Compound	Symmetry	System	Theory	Remark	Result
Hf₃Al₂	P4₂/mnm, tetragonal	(100) slab, slab thickness = 15.0 Å	r2SCAN meta-GGA	-	electronic DOS in a window of about ±0.2 eV centered on the Fermi energy 0.986 states/eV per atom
VIr₃	P6₃/mmc, hexagonal	-	r2SCAN meta-GGA	-	electronic DOS in a window of about ±0.2 eV centered on the Fermi energy 0.373 states/eV per atom
TaRu₂In	Fm3̄m, cubic	(110) slab, slab thickness = 6.7 Å	WC	doubtful	electronic DOS in a window of about ±0.2 eV centered on the Fermi energy 0.832 states/eV per atom
PdNiGe₂	P2₁/m, monoclinic	(010) slab, slab thickness = 7.0 Å	GGA-PBEsol	-	electronic DOS in a window of about ±0.2 eV centered on the Fermi energy 0.448 states/eV per atom
CaV₂Ga₄	I4/mmm, tetragonal	(101) slab, slab thickness = 8.1 Å	rMS-RPBEl	-	electronic DOS in a window of about ±0.2 eV centered on the Fermi energy 0.625 states/eV per atom
HfNb₂CN₂	I4mm, tetragonal	(110) slab, slab thickness = 6.7 Å	r2SCAN+SOC	-	electronic DOS in a window of about ±0.2 eV centered on the Fermi energy 0.343 states/eV per atom
CaMgIn	P4/nmm, tetragonal	(100) slab, slab thickness = 17.8 Å	BEEF-vdW	doubtful	electronic DOS in a window of about ±0.2 eV centered on the Fermi energy 0.589 states/eV per atom
TaRuCu₂	I4/mmm, tetragonal	(100) slab, slab thickness = 3.6 Å	N12	-	electronic DOS in a window of about ±0.2 eV centered on the Fermi energy 0.669 states/eV per atom
CoPt4	-	(10-11) film, about 7 Å thick ({733} on the underlying cubic axes), with Ni for the outermost Pt	GGA-PBEsol	-	electronic DOS in a window of about ±0.2 eV centered on the Fermi energy 1.466 states/eV per atom; spin polarisation in the vicinity of the Fermi level -29.90 %; largest single-site spin moment (m_max) 1.973 Bohr magnetons
Fe₂IrRh₆	C2/m, monoclinic	(001) slab, slab thickness = 6.4 Å	DFT-LDA	-	electronic DOS in a window of about ±0.2 eV centered on the Fermi energy 1.714 states/eV per atom; spin polarisation in the vicinity of the Fermi level -5.01 %; largest single-site spin moment (m_max) 2.941 Bohr magnetons
HfIr₅Al₄	P4/mmm, tetragonal	(110) slab, slab thickness = 4.2 Å	r2SCAN meta-GGA	-	electronic DOS in a window of about ±0.2 eV centered on the Fermi energy 0.599 states/eV per atom
Ca₂AuGa	Fm3̄m, cubic	(110) slab, slab thickness = 7.6 Å	r2SCAN meta-GGA	doubtful	electronic DOS in a window of about ±0.2 eV centered on the Fermi energy 0.720 states/eV per atom
Au₂Al	Pnma, orthorhombic	(001) slab, slab thickness = 8.9 Å	DFT-LDA	doubtful	electronic DOS in a window of about ±0.2 eV centered on the Fermi energy 0.379 states/eV per atom
BaCu₂P₄	Fddd, orthorhombic	(010) slab, slab thickness = 12.6 Å	GGA-PBEsol	-	electronic DOS in a window of about ±0.2 eV centered on the Fermi energy 0.151 states/eV per atom
Sc3Se2S2	C2/m	-	DFT-LDA	-	electronic DOS in a window of about ±0.2 eV centered on the Fermi energy 0.305 states/eV per atom
MgScPtAu	F4̄3m, cubic	-	r2SCAN meta-GGA	-	electronic DOS in a window of about ±0.2 eV centered on the Fermi energy 0.463 states/eV per atom; mean Fermi speed 8.417 10⁵ m/s